Relaxed structures from a DFT study of Br on S's site at the intrinsic stacking fault on (111) in ZnS (F-43m)

They can include metastable forms and reference structures, such as a clean host or a free molecule. Learned potentials proposed many of the starting structures, and made any amorphous part.

A guest at one site (BrS95Zn96, charge +1), relaxed in r2SCAN:
192
Lattice="11.4345 -6.6017 0 0 13.2034 0 0 0 24.9151" pbc="T T T"
S 5.714 -3.299 2.32
S 9.529 -3.301 2.321
S 0 0 2.323
S 3.812 0 2.321
S 7.623 0 2.324
S 1.906 3.3 2.321
S 5.721 3.302 2.32
S 9.529 3.301 2.321
S 0 6.597 2.32
S 3.812 6.601 2.324
S 7.624 6.602 2.321
S 1.906 9.902 2.321
Zn 7.62 -4.399 3.081
Zn 1.907 -1.101 3.087
Zn 5.717 -1.1 3.09
Zn 9.529 -1.101 3.09
Zn 0 2.201 3.087
Zn 3.815 2.202 3.081
Zn 7.624 2.2 3.09
Zn 1.907 5.5 3.09
Zn 5.718 5.502 3.09
Zn 9.528 5.501 3.087
Zn 0 8.798 3.081
Zn 3.811 8.802 3.09
S 7.613 -4.396 5.422
S 1.906 -1.101 5.431
S 5.716 -1.099 5.431
S 9.528 -1.103 5.431
S 0 2.2 5.431
S 3.822 2.206 5.422
S 7.626 2.201 5.431
S 1.907 5.499 5.431
S 5.719 5.503 5.431
S 9.529 5.501 5.431
S 0 8.79 5.422
S 3.809 8.802 5.431
Zn 9.514 -5.493 6.166
Zn 3.814 -2.202 6.195
Zn 7.621 -2.198 6.196
Zn 1.921 1.109 6.167
Zn 5.722 1.101 6.196
Zn 9.528 1.096 6.196
Zn 0 4.403 6.195
Zn 3.815 4.404 6.196
Zn 7.621 4.399 6.195
Zn 1.908 7.698 6.196
Zn 5.714 7.702 6.196
Zn 0 10.985 6.167
S 9.503 -5.487 8.526
S 3.815 -2.202 8.541
S 7.619 -2.2 8.539
S 1.932 1.115 8.526
S 5.721 1.104 8.539
S 9.531 1.095 8.539
S 0 4.404 8.541
S 3.817 4.402 8.539
S 7.621 4.399 8.541
S 1.905 7.697 8.539
S 5.715 7.705 8.539
S 0.001 10.972 8.526
Zn 0.001 0 9.013
Zn 5.72 -3.302 9.323
Zn 9.527 -3.282 9.307
Zn 3.83 -0.008 9.307
Zn 7.624 0 9.312
Zn 1.908 3.32 9.307
Zn 5.716 3.299 9.323
Zn 9.513 3.289 9.307
Zn 0 6.604 9.323
Zn 3.812 6.601 9.312
Zn 7.606 6.593 9.307
Zn 1.922 9.891 9.307
S 5.718 -3.301 11.666
S 9.527 -3.27 11.657
Br 0 0 11.661
S 3.84 -0.014 11.657
S 7.624 0 11.655
S 1.909 3.332 11.657
S 5.717 3.3 11.666
S 9.504 3.283 11.657
S 0 6.602 11.666
S 3.812 6.601 11.655
S 7.595 6.588 11.657
S 1.932 9.884 11.657
Zn 3.825 -2.208 12.481
Zn 7.606 -2.181 12.461
Zn 5.744 1.105 12.461
Zn 9.521 1.074 12.461
Zn 0.001 4.416 12.481
Zn 3.83 4.421 12.461
Zn 7.611 4.393 12.481
Zn 1.915 7.676 12.461
Zn 5.691 7.707 12.461
Zn 9.284 -5.361 12.55
Zn 2.151 1.241 12.55
Zn 0.001 10.72 12.55
S 9.517 -5.495 14.82
S 3.811 -2.201 14.803
S 7.621 -2.199 14.791
S 1.919 1.107 14.82
S 5.72 1.101 14.791
S 9.529 1.097 14.791
S 0 4.4 14.803
S 3.814 4.402 14.791
S 7.624 4.401 14.803
S 1.906 7.699 14.791
S 5.715 7.703 14.791
S 0.001 10.988 14.82
Zn 5.721 -3.303 15.587
Zn 9.524 -3.279 15.602
Zn 0.001 0 15.574
Zn 3.834 -0.007 15.602
Zn 7.623 0 15.585
Zn 1.911 3.323 15.602
Zn 5.715 3.299 15.587
Zn 9.513 3.285 15.602
Zn 0 6.605 15.587
Zn 3.812 6.601 15.585
Zn 7.602 6.595 15.602
Zn 1.923 9.887 15.602
S 5.718 -3.301 17.909
S 9.528 -3.299 17.918
S 0 0 17.895
S 3.815 0 17.918
S 7.623 0 17.908
S 1.908 3.303 17.918
S 5.717 3.3 17.909
S 9.528 3.298 17.918
S 0 6.602 17.909
S 3.812 6.601 17.908
S 7.621 6.602 17.918
S 1.907 9.9 17.918
Zn 7.62 -4.4 18.698
Zn 1.906 -1.101 18.692
Zn 5.722 -1.103 18.697
Zn 9.529 -1.096 18.697
Zn 0 2.2 18.692
Zn 3.815 2.202 18.698
Zn 7.62 2.198 18.697
Zn 1.907 5.506 18.697
Zn 5.713 5.499 18.697
Zn 9.529 5.501 18.692
Zn 0 8.798 18.698
Zn 3.816 8.799 18.697
S 7.623 -4.401 21.023
S 1.905 -1.1 21.017
S 5.718 -1.101 21.022
S 9.529 -1.1 21.022
S 0 2.198 21.017
S 3.812 2.2 21.023
S 7.623 2.2 21.022
S 1.906 5.502 21.022
S 5.717 5.501 21.022
S 9.531 5.502 21.017
S 0 8.801 21.023
S 3.812 8.801 21.022
Zn 9.529 -5.502 21.798
Zn 3.811 -2.2 21.796
Zn 7.624 -2.201 21.8
Zn 1.906 1.1 21.798
Zn 5.718 1.1 21.8
Zn 9.529 1.1 21.8
Zn 0 4.4 21.796
Zn 3.812 4.401 21.8
Zn 7.624 4.401 21.796
Zn 1.907 7.702 21.8
Zn 5.718 7.701 21.8
Zn 0 11.003 21.798
S 9.53 -5.502 24.129
S 3.811 -2.2 24.127
S 7.623 -2.201 24.13
S 1.906 1.1 24.129
S 5.718 1.1 24.13
S 9.529 1.1 24.13
S 0 4.399 24.127
S 3.812 4.401 24.13
S 7.625 4.402 24.127
S 1.906 7.701 24.13
S 5.717 7.702 24.13
S 0 11.003 24.129
Zn 5.716 -3.3 24.9
Zn 9.529 -3.301 24.901
Zn 0 0 24.902
Zn 3.812 -0.001 24.9
Zn 7.623 0 24.903
Zn 1.906 3.3 24.901
Zn 5.719 3.301 24.9
Zn 9.529 3.301 24.901
Zn 0 6.599 24.9
Zn 3.812 6.601 24.903
Zn 7.624 6.601 24.901
Zn 1.906 9.903 24.901

A guest at one site (BrS95Zn96, charge +1), relaxed in r2SCAN:
192
Lattice="11.4345 -6.6017 0 0 13.2034 0 0 0 24.9151" pbc="T T T"
Zn 9.53 -3.301 -0.002
Zn 5.717 3.3 -0.002
Zn 1.906 9.903 -0.002
S 5.717 -3.301 2.325
S 9.53 -3.301 2.328
S 0.001 0 2.326
S 3.811 0 2.326
S 7.623 0 2.325
S 1.906 3.3 2.326
S 5.717 3.3 2.328
S 9.529 3.301 2.325
S 0 6.601 2.325
S 3.812 6.601 2.325
S 7.624 6.602 2.325
S 1.906 9.904 2.328
Zn 7.623 -4.401 3.097
Zn 1.906 -1.099 3.1
Zn 5.718 -1.1 3.097
Zn 9.529 -1.1 3.097
Zn 0.001 2.2 3.1
Zn 3.811 2.2 3.1
Zn 7.624 2.201 3.097
Zn 1.906 5.502 3.097
Zn 5.718 5.502 3.097
Zn 9.529 5.501 3.097
Zn 0 8.802 3.097
Zn 3.812 8.802 3.097
S 7.622 -4.4 5.432
S 1.906 -1.099 5.437
S 5.717 -1.1 5.433
S 9.527 -1.099 5.432
S 0.001 2.2 5.437
S 3.811 2.2 5.437
S 7.625 2.202 5.432
S 1.906 5.501 5.433
S 5.719 5.502 5.432
S 9.529 5.502 5.433
S 0 8.8 5.432
S 3.812 8.8 5.432
Zn 9.526 -5.501 6.196
Zn 7.623 -2.2 6.2
Zn 11.433 -2.198 6.196
Zn 1.906 1.1 6.203
Zn 5.721 1.101 6.196
Zn 9.529 1.1 6.201
Zn 3.814 4.403 6.196
Zn 7.624 4.401 6.2
Zn 1.906 7.702 6.2
Zn 5.718 7.702 6.201
Zn 0 11 6.196
Zn 3.813 11 6.196
S 9.522 -5.498 8.538
S 7.623 -2.2 8.541
S 11.429 -2.196 8.538
S 5.725 1.103 8.538
S 9.529 1.1 8.541
S 3.818 4.406 8.538
S 7.624 4.401 8.541
S 1.906 7.702 8.541
S 5.718 7.702 8.541
S -0.001 10.995 8.538
S 3.813 10.995 8.538
S 1.906 1.1 8.554
Zn 5.721 -3.303 9.312
Zn 9.526 -3.299 9.311
Zn 3.829 -0.01 9.285
Zn 7.627 -0.002 9.312
Zn 1.906 3.32 9.285
Zn 5.72 3.302 9.311
Zn 9.526 3.298 9.312
Zn 0 6.606 9.312
Zn 3.812 6.606 9.312
Zn 7.619 6.6 9.312
Zn 11.418 6.592 9.285
Zn 1.906 9.9 9.311
S 3.84 -0.016 11.648
S 1.906 3.333 11.648
S 11.407 6.586 11.648
S 5.722 -3.302 11.659
S 9.527 -3.3 11.661
S 7.627 -0.003 11.659
S 5.72 3.302 11.661
S 9.525 3.299 11.659
S 0.001 6.606 11.659
S 3.811 6.606 11.659
S 7.62 6.599 11.659
S 1.906 9.9 11.661
Zn 1.906 1.1 12.127
Zn 7.621 -2.199 12.443
Zn 11.419 -2.189 12.43
Zn 5.736 1.108 12.43
Zn 9.529 1.1 12.435
Zn 3.828 4.413 12.43
Zn 7.626 4.403 12.443
Zn 11.432 4.381 12.43
Zn 1.906 7.699 12.443
Zn 5.717 7.702 12.435
Zn 9.511 7.71 12.43
Zn 3.814 10.983 12.43
S 7.622 -2.2 14.785
S 11.41 -2.183 14.779
Br 1.906 1.1 14.782
S 5.745 1.113 14.779
S 9.529 1.1 14.778
S 3.836 4.419 14.779
S 7.624 4.402 14.785
S 11.432 4.371 14.779
S 1.906 7.701 14.785
S 5.718 7.702 14.778
S 9.501 7.714 14.779
S 3.815 10.973 14.779
Zn 9.515 -3.293 15.593
Zn 7.649 -0.006 15.578
Zn 11.427 0.026 15.578
Zn 5.731 3.309 15.593
Zn 9.51 3.281 15.578
Zn 3.819 6.628 15.578
Zn 7.597 6.595 15.578
Zn 1.906 9.887 15.593
Zn 5.736 9.883 15.578
Zn 4.053 -0.139 15.669
Zn 1.906 3.58 15.67
Zn 11.193 6.462 15.67
S 5.717 -3.301 17.905
S 9.522 -3.297 17.91
S 3.816 -0.003 17.936
S 7.623 0 17.905
S 1.906 3.306 17.936
S 5.724 3.305 17.91
S 9.529 3.301 17.905
S 0 6.601 17.905
S 3.812 6.601 17.905
S 7.623 6.602 17.905
S 11.43 6.599 17.936
S 1.906 9.894 17.91
Zn 11.414 -4.389 18.703
Zn 5.738 -1.112 18.718
Zn 9.529 -1.094 18.698
Zn 3.833 2.212 18.703
Zn 7.629 2.198 18.698
Zn 11.43 2.197 18.698
Zn 1.906 5.525 18.718
Zn 5.718 5.508 18.698
Zn 9.508 5.49 18.718
Zn 3.817 8.799 18.698
Zn 7.618 8.799 18.698
Zn 1.906 12.079 18.703
S 7.623 -4.402 21.021
S 1.906 -1.101 21.022
S 5.72 -1.102 21.032
S 9.529 -1.1 21.021
S 0 2.201 21.022
S 3.812 2.201 21.022
S 7.624 2.2 21.021
S 1.906 5.505 21.032
S 5.717 5.502 21.021
S 9.526 5.5 21.032
S 0 8.802 21.021
S 3.812 8.802 21.021
Zn 9.526 -5.5 21.808
Zn 7.628 -2.203 21.81
Zn 11.432 -2.199 21.808
Zn 1.906 1.1 21.806
Zn 5.72 1.102 21.808
Zn 9.529 1.1 21.806
Zn 3.814 4.403 21.808
Zn 7.618 4.398 21.81
Zn 1.906 7.707 21.81
Zn 5.718 7.702 21.806
Zn 0 11 21.808
Zn 3.812 11 21.808
S 9.529 -5.501 24.133
S 3.811 -2.201 24.133
S 7.625 -2.201 24.134
S 1.906 1.1 24.131
S 5.717 1.101 24.133
S 9.529 1.1 24.132
S 0 4.401 24.133
S 3.812 4.401 24.133
S 7.622 4.4 24.134
S 1.906 7.704 24.134
S 5.718 7.702 24.132
S 0.001 11.003 24.133
Zn 5.718 -3.301 24.91
Zn 0 0 24.91
Zn 3.812 0 24.91
Zn 7.624 0 24.91
Zn 1.906 3.301 24.91
Zn 9.529 3.301 24.91
Zn 0 6.602 24.91
Zn 3.812 6.602 24.91
Zn 7.623 6.602 24.91

A guest at one site (BrS95Zn96, charge +1), relaxed in r2SCAN:
192
Lattice="11.4345 -6.6017 0 0 13.2034 0 0 0 24.9151" pbc="T T T"
S 5.715 -3.301 2.318
S 9.519 -3.295 2.31
S 0 0 2.319
S 3.812 0 2.319
S 7.622 0.002 2.318
S 1.906 3.301 2.319
S 5.728 3.307 2.31
S 9.531 3.301 2.318
S -0.001 6.6 2.318
S 3.813 6.6 2.318
S 7.624 6.604 2.318
S 1.906 9.891 2.31
Zn 11.42 -4.392 3.055
Zn 5.72 -1.102 3.08
Zn 9.527 -1.097 3.084
Zn 3.827 2.209 3.055
Zn 7.627 2.201 3.084
Zn 11.433 2.198 3.084
Zn 1.906 5.505 3.08
Zn 5.72 5.504 3.084
Zn 9.526 5.5 3.08
Zn 3.813 8.799 3.084
Zn 7.62 8.803 3.084
Zn 1.906 12.086 3.055
S 7.622 -4.4 5.428
S 11.408 -4.386 5.413
S 5.725 -1.104 5.427
S 9.527 -1.1 5.428
S 3.838 2.216 5.413
S 7.624 2.202 5.428
S 1.906 5.51 5.427
S 5.719 5.502 5.428
S 9.522 5.497 5.427
S 0.001 8.801 5.428
S 3.811 8.801 5.428
S 1.906 12.073 5.413
Zn 1.906 1.1 5.896
Zn 3.833 -2.208 6.191
Zn 7.63 -2.204 6.207
Zn 5.734 1.086 6.191
Zn 9.529 1.1 6.196
Zn 0.004 4.423 6.191
Zn 3.807 4.423 6.191
Zn 7.616 4.397 6.207
Zn 11.414 4.394 6.191
Zn 1.906 7.71 6.207
Zn 5.717 7.702 6.196
Zn 9.512 7.688 6.191
S 7.623 -2.2 8.546
S 11.41 -2.182 8.536
Br 1.906 1.101 8.541
S 5.745 1.113 8.536
S 9.529 1.1 8.535
S 3.837 4.419 8.536
S 7.623 4.401 8.546
S 11.432 4.371 8.536
S 1.906 7.702 8.546
S 5.717 7.702 8.535
S 9.501 7.715 8.536
S 3.815 10.972 8.536
Zn 7.65 -0.005 9.339
Zn 11.426 0.026 9.339
Zn 9.511 3.281 9.339
Zn 3.82 6.628 9.339
Zn 7.597 6.597 9.339
Zn 5.736 9.882 9.339
Zn 9.516 -3.293 9.358
Zn 4.057 -0.141 9.431
Zn 5.73 3.309 9.358
Zn 1.906 3.583 9.431
Zn 11.191 6.461 9.43
Zn 1.906 9.888 9.358
S 5.719 -3.302 11.67
S 9.53 -3.301 11.68
S 3.824 -0.007 11.7
S 7.625 -0.001 11.67
S 1.906 3.315 11.7
S 5.717 3.301 11.68
S 9.527 3.3 11.67
S 0 6.604 11.67
S 3.812 6.604 11.67
S 7.621 6.601 11.67
S 11.422 6.595 11.7
S 1.906 9.903 11.68
Zn 7.62 -2.199 12.47
Zn 11.417 -2.185 12.486
Zn 1.906 1.101 12.459
Zn 5.739 1.108 12.487
Zn 9.529 1.101 12.468
Zn 3.829 4.417 12.486
Zn 7.626 4.403 12.47
Zn 11.43 4.379 12.486
Zn 1.906 7.699 12.47
Zn 5.718 7.702 12.468
Zn 9.507 7.71 12.486
Zn 3.816 10.98 12.487
S 9.526 -5.5 14.805
S 7.622 -2.2 14.796
S 11.432 -2.199 14.805
S 1.906 1.1 14.783
S 5.72 1.102 14.805
S 9.529 1.1 14.795
S 3.814 4.403 14.805
S 7.624 4.402 14.796
S 1.906 7.701 14.796
S 5.717 7.702 14.795
S 0 11 14.805
S 3.812 11 14.805
Zn 5.721 -3.303 15.586
Zn 9.525 -3.298 15.588
Zn 0 0 15.581
Zn 3.812 0 15.581
Zn 7.627 -0.001 15.586
Zn 1.906 3.301 15.581
Zn 5.722 3.304 15.588
Zn 9.526 3.298 15.586
Zn 0 6.606 15.586
Zn 3.812 6.606 15.586
Zn 7.619 6.601 15.586
Zn 1.906 9.898 15.588
S 5.718 -3.301 17.91
S 9.528 -3.3 17.912
S 0.002 0.001 17.906
S 3.81 0.001 17.906
S 7.624 0 17.91
S 1.906 3.299 17.906
S 5.718 3.302 17.912
S 9.529 3.3 17.91
S 0 6.602 17.91
S 3.812 6.602 17.91
S 7.623 6.602 17.91
S 1.906 9.902 17.912
Zn 7.623 -4.401 18.689
Zn 1.906 -1.1 18.687
Zn 5.717 -1.1 18.684
Zn 9.529 -1.099 18.689
Zn 0 2.201 18.687
Zn 3.812 2.201 18.687
Zn 7.624 2.2 18.689
Zn 1.906 5.501 18.684
Zn 5.717 5.502 18.689
Zn 9.53 5.502 18.684
Zn 0 8.802 18.689
Zn 3.812 8.802 18.689
S 7.623 -4.401 21.019
S 1.906 -1.1 21.017
S 5.716 -1.099 21.015
S 9.529 -1.1 21.019
S 0.001 2.201 21.017
S 3.811 2.201 21.017
S 7.624 2.201 21.019
S 1.906 5.5 21.015
S 5.718 5.502 21.019
S 9.53 5.502 21.015
S 0 8.802 21.019
S 3.812 8.802 21.019
Zn 9.529 -5.501 21.789
Zn 3.812 -2.2 21.789
Zn 7.622 -2.199 21.788
Zn 1.906 1.1 21.79
Zn 5.717 1.1 21.789
Zn 9.529 1.1 21.791
Zn 0 4.401 21.789
Zn 3.811 4.401 21.789
Zn 7.625 4.402 21.788
Zn 1.906 7.7 21.788
Zn 5.717 7.702 21.791
Zn 0 11.003 21.789
S 9.529 -5.501 24.125
S 3.811 -2.2 24.125
S 7.62 -2.198 24.123
S 1.906 1.1 24.126
S 5.717 1.101 24.125
S 9.529 1.1 24.126
S 0 4.401 24.125
S 3.812 4.401 24.125
S 7.627 4.403 24.123
S 1.906 7.698 24.123
S 5.717 7.702 24.126
S 0 11.003 24.125
Zn 5.717 -3.301 24.893
Zn 9.525 -3.299 24.884
Zn 0 0 24.89
Zn 3.812 0 24.89
Zn 7.623 0.001 24.893
Zn 1.906 3.302 24.89
Zn 5.721 3.303 24.884
Zn 9.53 3.301 24.893
Zn 0 6.601 24.893
Zn 3.812 6.601 24.893
Zn 7.623 6.603 24.893
Zn 1.906 9.899 24.884

A guest at one site (BrS95Zn96, charge +1), relaxed in r2SCAN:
192
Lattice="11.4345 -6.6017 0 0 13.2034 0 0 0 24.9151" pbc="T T T"
Zn 5.723 -3.304 0.007
Zn 9.527 -3.299 0.006
Zn 0 0 0.004
Zn 3.815 0.001 0.006
Zn 7.623 0 0.003
Zn 1.909 3.303 0.006
Zn 5.713 3.298 0.007
Zn 9.529 3.298 0.006
Zn 0 6.608 0.007
Zn 3.812 6.602 0.003
Zn 7.621 6.603 0.006
Zn 1.906 9.9 0.006
S 5.719 -3.302 2.332
S 9.529 -3.301 2.331
S 0 0 2.328
S 3.812 0 2.331
S 7.623 0 2.328
S 1.906 3.3 2.331
S 5.716 3.3 2.332
S 9.529 3.301 2.331
S 0 6.604 2.332
S 3.812 6.602 2.328
S 7.624 6.602 2.331
S 1.906 9.903 2.331
Zn 7.624 -4.402 3.11
Zn 1.906 -1.1 3.108
Zn 5.718 -1.1 3.107
Zn 9.529 -1.1 3.107
Zn 0 2.2 3.108
Zn 3.811 2.2 3.11
Zn 7.623 2.2 3.107
Zn 1.906 5.502 3.107
Zn 5.717 5.501 3.107
Zn 9.529 5.502 3.108
Zn 0 8.803 3.111
Zn 3.812 8.802 3.107
S 7.624 -4.402 5.441
S 1.906 -1.1 5.439
S 5.718 -1.1 5.437
S 9.529 -1.101 5.437
S 0 2.2 5.439
S 3.811 2.2 5.441
S 7.624 2.2 5.437
S 1.906 5.501 5.437
S 5.718 5.502 5.437
S 9.53 5.501 5.439
S 0 8.803 5.441
S 3.812 8.802 5.437
Zn 9.53 -5.502 6.212
Zn 3.813 -2.201 6.208
Zn 7.623 -2.2 6.209
Zn 1.905 1.1 6.212
Zn 5.718 1.1 6.209
Zn 9.529 1.1 6.209
Zn 0 4.402 6.208
Zn 3.812 4.402 6.209
Zn 7.623 4.401 6.208
Zn 1.907 7.701 6.209
Zn 5.717 7.702 6.209
Zn 0 11.004 6.212
S 9.53 -5.502 8.549
S 3.813 -2.202 8.544
S 7.623 -2.2 8.545
S 1.906 1.1 8.549
S 5.719 1.1 8.545
S 9.529 1.099 8.545
S 0.001 4.402 8.544
S 3.813 4.402 8.545
S 7.622 4.4 8.544
S 1.907 7.7 8.545
S 5.716 7.702 8.545
S 0.001 11.003 8.549
Zn 5.719 -3.302 9.317
Zn 9.529 -3.298 9.313
Zn 0.001 0 9.321
Zn 3.815 -0.001 9.313
Zn 7.624 0 9.319
Zn 1.907 3.304 9.313
Zn 5.717 3.3 9.317
Zn 9.527 3.299 9.313
Zn 0.001 6.602 9.317
Zn 3.812 6.601 9.319
Zn 7.621 6.6 9.313
Zn 1.909 9.9 9.313
S 5.72 -3.302 11.662
S 9.529 -3.293 11.658
S 0.001 0 11.675
S 3.819 -0.004 11.658
S 7.624 0 11.663
S 1.907 3.308 11.658
S 5.716 3.299 11.662
S 9.523 3.296 11.658
S 0.001 6.604 11.662
S 3.812 6.601 11.663
S 7.617 6.598 11.658
S 1.913 9.898 11.658
Zn 9.513 -5.492 12.407
Zn 3.816 -2.203 12.43
Zn 7.621 -2.199 12.435
Zn 1.923 1.11 12.407
Zn 5.721 1.101 12.435
Zn 9.529 1.097 12.435
Zn 0.001 4.405 12.43
Zn 3.815 4.403 12.435
Zn 7.62 4.399 12.43
Zn 1.907 7.698 12.435
Zn 5.715 7.703 12.435
Zn 0.001 10.983 12.407
S 9.501 -5.485 14.769
S 3.82 -2.205 14.779
S 7.623 -2.2 14.782
S 1.935 1.117 14.769
S 5.72 1.1 14.782
S 9.529 1.098 14.782
S 0.001 4.409 14.779
S 3.813 4.402 14.782
S 7.617 4.397 14.779
S 1.907 7.7 14.782
S 5.717 7.702 14.782
S 0.001 10.969 14.769
Zn 0.001 0 15.239
Zn 9.534 -3.279 15.547
Zn 3.83 -0.016 15.547
Zn 1.902 3.323 15.547
Zn 9.508 3.293 15.547
Zn 7.607 6.586 15.547
Zn 1.928 9.895 15.547
Zn 5.725 -3.305 15.561
Zn 7.624 0 15.553
Zn 5.711 3.296 15.561
Zn 0.001 6.609 15.561
Zn 3.812 6.601 15.553
S 5.718 -3.301 17.899
S 9.506 -3.283 17.892
Br 0.001 0 17.896
S 3.84 0.011 17.892
S 7.624 0 17.891
S 1.93 3.319 17.892
S 5.719 3.301 17.899
S 9.526 3.271 17.892
S 0.001 6.601 17.899
S 3.812 6.602 17.891
S 7.596 6.613 17.892
S 1.911 9.873 17.892
Zn 7.611 -4.394 18.703
Zn 5.744 -1.107 18.69
Zn 9.522 -1.075 18.69
Zn 3.826 2.208 18.703
Zn 7.605 2.181 18.69
Zn 1.914 5.527 18.69
Zn 5.692 5.495 18.69
Zn 0.001 8.787 18.703
Zn 3.831 8.783 18.69
Zn 2.147 -1.239 18.784
Zn 0.001 2.479 18.784
Zn 9.289 5.362 18.784
S 7.617 -4.398 21.022
S 1.911 -1.103 21.05
S 5.718 -1.1 21.017
S 9.529 -1.101 21.017
S 3.819 2.204 21.022
S 7.624 2.201 21.017
S 1.906 5.501 21.017
S 5.718 5.501 21.017
S 0.001 8.795 21.022
S 3.812 8.802 21.017
S 0.001 2.206 21.05
S 9.525 5.499 21.05
Zn 9.508 -5.489 21.817
Zn 3.833 -2.213 21.831
Zn 7.624 -2.195 21.81
Zn 1.928 1.112 21.817
Zn 5.723 1.097 21.81
Zn 9.524 1.097 21.81
Zn 0.001 4.425 21.831
Zn 3.812 4.407 21.81
Zn 7.603 4.389 21.831
Zn 1.911 7.699 21.81
Zn 5.713 7.699 21.81
Zn 0.001 10.978 21.817
S 9.529 -5.501 24.135
S 3.815 -2.202 24.145
S 7.624 -2.2 24.133
S 1.907 1.101 24.135
S 5.718 1.1 24.133
S 9.529 1.1 24.133
S 0 4.405 24.145
S 3.812 4.401 24.133
S 7.621 4.399 24.145
S 1.907 7.702 24.133
S 5.717 7.701 24.133
S 0 11.002 24.135

A guest at one site (BrS95Zn96, charge +1), relaxed in r2SCAN:
192
Lattice="11.4345 -6.6017 0 0 13.2034 0 0 0 24.9151" pbc="T T T"
S 5.717 -3.3 2.32
S 9.505 -3.282 2.312
Br 0 0 2.321
S 3.839 0.012 2.313
S 7.623 0.001 2.312
S 1.929 3.32 2.313
S 5.718 3.302 2.32
S 9.525 3.272 2.313
S 0 6.602 2.32
S 3.811 6.603 2.312
S 7.596 6.614 2.312
S 1.91 9.874 2.313
Zn 7.61 -4.392 3.125
Zn 5.743 -1.106 3.111
Zn 9.521 -1.073 3.111
Zn 3.825 2.209 3.125
Zn 7.604 2.182 3.111
Zn 1.913 5.529 3.111
Zn 5.691 5.496 3.111
Zn 0 8.788 3.125
Zn 3.83 8.784 3.111
Zn 2.148 -1.239 3.206
Zn 0 2.482 3.206
Zn 9.286 5.362 3.206
S 7.616 -4.396 5.443
S 5.717 -1.099 5.438
S 9.529 -1.1 5.438
S 3.818 2.205 5.443
S 7.623 2.202 5.438
S 1.906 5.502 5.438
S 5.717 5.503 5.438
S 0 8.796 5.443
S 3.811 8.804 5.438
S 1.911 -1.102 5.471
S 0 2.207 5.471
S 9.524 5.5 5.471
Zn 9.507 -5.488 6.238
Zn 7.623 -2.193 6.231
Zn 1.927 1.114 6.238
Zn 5.723 1.098 6.231
Zn 9.524 1.098 6.231
Zn 3.812 4.408 6.231
Zn 1.911 7.7 6.231
Zn 5.712 7.7 6.231
Zn 0 10.979 6.238
Zn 3.832 -2.211 6.252
Zn 0 4.427 6.252
Zn 7.602 4.39 6.252
S 9.528 -5.5 8.556
S 3.814 -2.201 8.565
S 7.623 -2.199 8.554
S 1.906 1.102 8.556
S 5.718 1.101 8.554
S 9.528 1.101 8.554
S 0 4.406 8.565
S 3.811 4.403 8.554
S 7.62 4.4 8.565
S 1.906 7.703 8.554
S 5.717 7.703 8.554
S 0 11.003 8.556
Zn 5.722 -3.303 9.348
Zn 9.526 -3.298 9.346
Zn 0 0.001 9.344
Zn 3.814 0.002 9.346
Zn 7.623 0.001 9.345
Zn 1.908 3.304 9.346
Zn 5.712 3.299 9.348
Zn 9.528 3.299 9.346
Zn 0 6.608 9.348
Zn 3.812 6.603 9.345
Zn 7.62 6.604 9.346
Zn 1.906 9.9 9.346
S 5.718 -3.301 11.676
S 9.528 -3.3 11.674
S 0 0.001 11.672
S 3.811 0.001 11.674
S 7.623 0.001 11.674
S 1.906 3.302 11.674
S 5.716 3.301 11.676
S 9.529 3.302 11.674
S 0 6.604 11.676
S 3.811 6.603 11.674
S 7.623 6.603 11.674
S 1.905 9.903 11.674
Zn 9.529 -5.5 12.459
Zn 3.812 -2.2 12.457
Zn 7.623 -2.199 12.46
Zn 1.906 1.101 12.459
Zn 5.717 1.101 12.46
Zn 9.528 1.101 12.46
Zn 0 4.402 12.457
Zn 3.811 4.403 12.46
Zn 7.623 4.402 12.457
Zn 1.906 7.703 12.46
Zn 5.717 7.702 12.46
Zn 0 11.004 12.459
S 9.529 -5.501 14.792
S 3.811 -2.199 14.791
S 7.623 -2.199 14.793
S 1.905 1.101 14.792
S 5.717 1.101 14.793
S 9.528 1.101 14.793
S 0 4.402 14.791
S 3.811 4.402 14.793
S 7.624 4.403 14.791
S 1.906 7.703 14.793
S 5.717 7.703 14.793
S 0 11.004 14.792
Zn 5.716 -3.299 15.564
Zn 9.529 -3.3 15.565
Zn 0 0.001 15.566
Zn 3.811 0.001 15.565
Zn 7.623 0.001 15.566
Zn 1.905 3.302 15.565
Zn 5.718 3.302 15.564
Zn 9.528 3.302 15.565
Zn 0 6.602 15.564
Zn 3.811 6.603 15.566
Zn 7.623 6.602 15.565
Zn 1.906 9.904 15.565
S 5.714 -3.298 17.899
S 9.529 -3.3 17.9
S 0 0.001 17.902
S 3.811 0.001 17.9
S 7.623 0.001 17.901
S 1.906 3.302 17.9
S 5.72 3.304 17.899
S 9.529 3.302 17.9
S 0 6.599 17.899
S 3.811 6.603 17.901
S 7.623 6.603 17.9
S 1.906 9.904 17.9
Zn 7.62 -4.398 18.661
Zn 1.906 -1.1 18.665
Zn 5.717 -1.098 18.668
Zn 9.528 -1.099 18.668
Zn 0 2.202 18.666
Zn 3.815 2.204 18.661
Zn 7.624 2.201 18.668
Zn 1.906 5.502 18.668
Zn 5.717 5.503 18.668
Zn 9.528 5.502 18.666
Zn 0 8.8 18.661
Zn 3.811 8.803 18.668
S 7.613 -4.394 21.001
S 1.906 -1.099 21.01
S 5.717 -1.098 21.009
S 9.528 -1.101 21.009
S 0 2.202 21.01
S 3.822 2.207 21.001
S 7.625 2.201 21.009
S 1.907 5.501 21.009
S 5.718 5.504 21.009
S 9.529 5.502 21.01
S 0 8.792 21.001
S 3.81 8.803 21.009
Zn 9.514 -5.492 21.747
Zn 1.921 1.11 21.746
Zn 0 10.987 21.746
Zn 3.814 -2.201 21.77
Zn 7.621 -2.197 21.775
Zn 5.721 1.101 21.775
Zn 9.527 1.098 21.775
Zn 0 4.405 21.77
Zn 3.813 4.405 21.775
Zn 7.62 4.401 21.77
Zn 1.907 7.7 21.775
Zn 5.714 7.703 21.775
S 9.503 -5.485 24.105
S 3.819 -2.204 24.116
S 7.622 -2.199 24.119
S 1.932 1.116 24.105
S 5.718 1.102 24.119
S 9.529 1.1 24.119
S 0 4.41 24.116
S 3.813 4.403 24.119
S 7.616 4.398 24.116
S 1.906 7.702 24.119
S 5.716 7.704 24.119
S 0 10.974 24.105
Zn 0 0.001 24.59
Zn 5.724 -3.304 24.896
Zn 9.534 -3.278 24.882
Zn 3.828 -0.014 24.882
Zn 7.623 0.001 24.888
Zn 1.901 3.324 24.882
Zn 5.711 3.298 24.896
Zn 9.508 3.295 24.882
Zn 0 6.61 24.896
Zn 3.811 6.603 24.888
Zn 7.607 6.588 24.882
Zn 1.927 9.897 24.882
